Simulation summary

ordered CuGaTe₁.₅S₀.₅ (space group C2), Ga-site Mg, defect formation energy minimized over growth conditions by r2SCAN+rVV10 with HSE06 band edges → formation energy with Fermi level in mid gap 0.42 eV
ilmenite-type SnZnO₃ (space group R3̄), O vacancy defect, defect formation energy minimized over growth conditions by r2SCAN with HSE06 band edges (remark: further charges may be stable) → formation energy with Fermi level in mid gap -0.33 eV
Y₂C₃N₆ (space group R3̄c), N-site S, Δμ from equilibrium with the host's decomposition products by r2SCAN with HSE06 band edges → formation energy with Fermi level in mid gap 2.81 eV
β-Ca₂SiO₄ (space group P2₁/c), Si-site Al, defect formation energy minimized over growth conditions by r2SCAN with HSE06 band edges → formation energy with Fermi level in mid gap -0.42 eV
Ge₃TeSe₂ (space group P3m1), Ge-site As, 1b site at fractional coordinates 1/3, 2/3, 0.32, optimal growth conditions for forming this defect by r2SCAN+rVV10 with HSE06 band edges (remark: further charges may be stable) → formation energy with Fermi level in mid gap 0.58 eV
ScAlCO (space group P63mc), interstitial H, in the growth that favours it most by r2SCAN with HSE06 band edges → formation energy with Fermi level in mid gap 1.33 eV
AgSrSF (space group P4/nmm), F-site O, defect formation energy minimized over growth conditions by r2SCAN with HSE06 band edges (remark: further charges may be stable; The perfect crystal gains by a distortion that a defect or a carrier set off in another calculation, so it is probably unstable at 0 K, and these numbers are for the undistorted form) → formation energy with Fermi level in mid gap 1.06 eV
NbCuS₃ (space group Pnma), Cu vacancy defect, defect formation energy minimized over growth conditions by r2SCAN with HSE06 band edges (remark: further charges may be stable) → formation energy with Fermi level in mid gap 0.92 eV
stannite SnZnCu₂S₄, Cu-site Mg, defect formation energy minimized over growth conditions by r2SCAN with HSE06 band edges → formation energy with Fermi level in mid gap 0.52 eV
Ag2HgI4 (space group P-42m), Sr on Ag's site, in equilibrium with the phases into which the crystal would decompose by r2SCAN+rVV10 with HSE06 band edges → formation energy with Fermi level in mid gap 1.18 eV
monoclinic Ga₂O₃, Ga-site Cd, Wyckoff 4i, x = 0.34, y = 0, z = 0.19, growth conditions giving the defect its lowest formation energy by r2SCAN with HSE06 band edges → formation energy with Fermi level in mid gap 1.76 eV
Rh2O3(II)-type In₂O₃, H interstitial, defect formation energy minimized over growth conditions by r2SCAN with HSE06 band edges → formation energy with Fermi level in mid gap -0.47 eV
In₂TeO₆ (space group P321), In-site Cr, 3f position, fractional coordinates 0.71, 0, 0.5, optimal growth conditions for forming this defect by r2SCAN with HSE06 band edges (remark: further charges may be stable) → formation energy with Fermi level in mid gap -0.11 eV
Mg2Si2AsP3 (space group C2), Si vacancy, in the growth that favours it most by r2SCAN with HSE06 band edges (remark: further charges may be stable) → formation energy with Fermi level in mid gap 2.63 eV
Bi₂ZnBa₂ (space group Ibam), Zn-site Al, defect formation energy minimized over growth conditions by r2SCAN+rVV10 with HSE06 band edges → formation energy with Fermi level in mid gap 0.28 eV
anatase TiO₂ (space group I4₁/amd), Ti vacancy defect, defect formation energy minimized over growth conditions by r2SCAN with HSE06 band edges (remark: further charges may be stable) → formation energy with Fermi level in mid gap 5.22 eV
Ba2TiSi2O8 (space group P4bm), interstitial H, in the growth that favours it most by r2SCAN with HSE06 band edges → formation energy with Fermi level in mid gap 0.55 eV
Al₂GaSb₃ (space group Cc), Ga-on-Al antisite defect, 4a (0.0, 0.42, 1.0), allowed μ_i giving the lowest defect ΔH_f by r2SCAN+rVV10 with HSE06 band edges → formation energy with Fermi level in mid gap -0.03 eV
BeHgSe₂ (space group Pna2₁), Hg-site Ni, defect formation energy minimized over growth conditions by r2SCAN with HSE06 band edges (remark: further charges may be stable) → formation energy with Fermi level in mid gap 0.61 eV
MgGa2GeN4 (space group I-42m), Al on Mg's site, in the growth that favours it most by r2SCAN with HSE06 band edges → formation energy with Fermi level in mid gap 0.05 eV
Sn₃O₄ (space group P2₁/c), O-site F, at (0.23, 0.68, 0.5), Wyckoff 4e, for the growth condition that minimizes the defect's E_f by r2SCAN+rVV10 with HSE06 band edges → formation energy with Fermi level in mid gap 0.42 eV
C6H5K2NaO7 (space group P-1), F on O's site, site 2i at 0.41 0.09 0.2, in equilibrium with the phases into which the crystal would decompose by r2SCAN+rVV10 with HSE06 band edges → formation energy with Fermi level in mid gap 1.45 eV
orthorhombic InLaO₃ (space group Pnma), native In interstitial, defect formation energy minimized over growth conditions by r2SCAN with HSE06 band edges (remark: further charges may be stable) → formation energy with Fermi level in mid gap 3.43 eV
Ag2MgGeO4 (space group I-4), Nd on Ag's site, site 2c at 0 0.5 0.25, in equilibrium with the phases into which the crystal would decompose by r2SCAN with HSE06 band edges (remark: further charges may be stable) → formation energy with Fermi level in mid gap 1.28 eV
Bi₂O₆Se (space group Ccce), Li interstitial, Δμ from equilibrium with the host's decomposition products by r2SCAN with HSE06 band edges (remark: further charges may be stable) → formation energy with Fermi level in mid gap 1.63 eV
IrS2 (space group Pnma), P on S's site, site 4c at 0.26 0.25 0.68, in the growth that favours it most by r2SCAN with HSE06 band edges → formation energy with Fermi level in mid gap 0.44 eV
Ti₂In₂O₇ (space group C2/m), Ti-on-In antisite defect, defect formation energy minimized over growth conditions by r2SCAN with HSE06 band edges (remark: further charges may be stable) → formation energy with Fermi level in mid gap -0.69 eV
PdSe (space group P4₂/mbc), Se-site Br, Wyckoff 16i, x = 0.11, y = 0.82, z = 0.22, growth conditions giving the defect its lowest formation energy by r2SCAN with HSE06 band edges (remark: further charges may be stable) → formation energy with Fermi level in mid gap 0.69 eV
CaAgScS3 (space group P21/m), interstitial H, in the growth that favours it most by r2SCAN with HSE06 band edges → formation energy with Fermi level in mid gap 1.30 eV
Hg₃Cu₆As₄S₁₂ (space group R3), As-on-Cu antisite defect, 9b site (0.03, 0.6, 0), under growth conditions most favorable to the defect by r2SCAN with HSE06 band edges (remark: further charges may be stable) → formation energy with Fermi level in mid gap 1.80 eV
AlYTeO₆ (space group P3̄1c), Y vacancy defect, defect formation energy minimized over growth conditions by r2SCAN with HSE06 band edges → formation energy with Fermi level in mid gap 5.22 eV
scheelite NbYO₄, Y-site Zr, defect formation energy minimized over growth conditions by r2SCAN with HSE06 band edges (remark: further charges may be stable) → formation energy with Fermi level in mid gap -1.00 eV